{"compound": "PdSb2 (palladium antimonide)", "space_group": "#205", "method": "r²SCAN", "modulus of rigidity (G) [GPa]": 37, "modulus of elasticity [GPa]": 99}